First-principles data

Co3RuS8 in R-3; r2SCAN; electrons per atom (filled shells, Co 3d) 7.7; band centre from the Fermi level (filled shells, Co 3d) -2.03 eV; electrons per atom (filled shells, Ru 4d) 7.0; band centre from the Fermi level (filled shells, Ru 4d) -2.81 eV; electrons per atom (filled shells, S 3p) 4.3; band centre from the Fermi level (filled shells, S 3p) -5.24 eV
MnPd3Sb in P4/mmm; r2SCAN; electrons per atom (filled shells, Sb 5p) 3.5; band centre from the Fermi level (filled shells, Sb 5p) -4.34 eV
Y3AgAl3Si2 in P-62m; r2SCAN; electrons per atom (filled shells, Y 4d) 2.2; band centre from the Fermi level (filled shells, Y 4d) -2.60 eV; electrons per atom (filled shells, Ag 4d) 9.7; band centre from the Fermi level (filled shells, Ag 4d) -6.28 eV; electrons per atom (filled shells, Al 3p) 2.3; band centre from the Fermi level (filled shells, Al 3p) -3.50 eV
Y4GaGeTe2 in P2/m; r2SCAN+rVV10; electrons per atom (filled shells, Y 4d) 2.0; band centre from the Fermi level (filled shells, Y 4d) -2.23 eV; electrons per atom (filled shells, Ga 4s) 1.3; band centre from the Fermi level (filled shells, Ga 4s) -5.84 eV; electrons per atom (filled shells, Ga 4p) 2.5; band centre from the Fermi level (filled shells, Ga 4p) -0.92 eV